First-principles data

Cs2CeS3 in Cmc21 by r2SCAN+rVV10 → formation energy -1.7 eV per atom